DFT results

Crystal & Symmetry & Case & Theory & Remark & Result \\
\hline
Ti surface vacancy on FeB-structured TiSi(110) with mixed Si–Ti termination & - & unreconstructed surface & RPBE & not checked against measurements; uses lower magnetic states in which it wasn't relaxed; another, rearranged cut of this plane is lower; this ideal face wouldn't be stable in equilibrium & effective energy of formation at 300 °C with respect to the bulk stoichiometric crystal 0.29 eV \\
AuAl & P21/m & Au on Al's site paired with one Al vacancy, cell with β = 92° & RPBE & the same calculation in r2SCAN missed its lab check on diffusion in compounds & effective defect formation energy in the stoichiometric compound at 300 °C 1.64 eV \\
tantalum adatom on the aluminum-terminated (001) face of D022-type Al$_3$Ta & - & most stable bulk-truncated termination & DFT (PBEsol) & not checked against measurements; its lowest form is Ta on Al's site plus Al adatom; this ideal face wouldn't be stable in equilibrium & effective energy of formation at 300 °C with respect to the bulk stoichiometric crystal 1.13 eV \\
Ni$_3$Si & Pm$\bar{3}$m & vacancy on the silicon sublattice & DFT (PBEsol) & the same calculation in r2SCAN missed its lab check on diffusion in compounds; uses lower magnetic states in which it wasn't relaxed & effective defect formation energy in the stoichiometric compound at 300 °C 2.29 eV \\
Al adatom on Al-terminated D513 Cu2Al3(0001) & - & most stable rearrangement of the surface atoms found with 1×1 periodicity & RPBE & not checked against measurements; this form of the face wouldn't be stable in equilibrium & effective energy of formation at 300 °C with respect to the bulk stoichiometric crystal -0.53 eV \\
CuAl & C2/m & vacancy on the copper sublattice, lattice parameter β = 125 deg & RPBE & the same calculation in r2SCAN missed its lab check on diffusion in compounds & effective defect formation energy in the stoichiometric compound at 300 °C 0.33 eV \\
the Zr vacancy on Al/Zr-terminated L12 Zr3Al(100) & - & top atoms shifted to the lowest form found in the cut's own cell & RPBE & not checked against measurements; uses lower magnetic states in which it wasn't relaxed & effective energy of formation at 300 °C with respect to the bulk stoichiometric crystal 1.37 eV \\
Al vacancy on Al-terminated θ-CuAl2(110) & - & most stable rearrangement of the surface atoms found with 1×1 periodicity & r2SCAN meta-GGA & not checked against measurements & effective energy of formation at 300 °C with respect to the bulk stoichiometric crystal 0.49 eV \\